Calculated properties

formula & system & theory & remark & (+3/+1) charge transition level above the VBM of amorphous InGaZnO4 [eV] \\
\hline
O vacancy with added H near the amorphous SiO2/amorphous InGaZnO4 interface (model 2) & distance from interface 2 into the amorphous InGaZnO4: 1.3 Å & TASK & one site in one model; the glass itself may hold the carrier; the passivant doesn't stay bonded at the defect; its depth differs with its charge; the same calculation in HSE06 missed its lab check & 2.10 \\
O-deficient site (V_O) with added N close to the a-Al2O3/a-InGaZnO4 interface & distance from interface 2 into the amorphous InGaZnO4: 0.7 Å & DFT-HSE06 & one site in one model; includes a wider rearrangement of the stack; an unsure charge correction; this method missed its lab check & 1.20 \\